First-principles data

1. NiCu₄ (I4/m): PET-OMat-S (machine-learned potential) E_form 0.00 eV per atom